hexagonal nickel monotelluride, partner: MgO(001)
functional: a learned potential, on a structure that it relaxed and DFT didn't
work of adhesion at the interface with MgO(001) by machine-learned force field (MLFF-optimised geometry, not DFT-optimised): 0.26 J/m^2
ratio of work of adhesion to work of cohesion for the interface with MgO(001) (relaxed and evaluated with a machine-learning interatomic potential, without DFT relaxation): 0.25
interfacial energy with MgO(001) from a machine-learning potential (structure relaxed with the potential, not DFT): 1.45 J/m^2

Ti₅Te₄ in I4/m, tetragonal, partner: MgO(001)
functional: a learned potential, on a structure that it relaxed and DFT didn't
work of adhesion at the interface with MgO(001) by machine-learned force field (MLFF-optimised geometry, not DFT-optimised): 0.31 J/m^2
ratio of work of adhesion to work of cohesion for the interface with MgO(001) (relaxed and evaluated with a machine-learning interatomic potential, without DFT relaxation): 0.23
interfacial energy with MgO(001) from a machine-learning potential (structure relaxed with the potential, not DFT): 1.53 J/m^2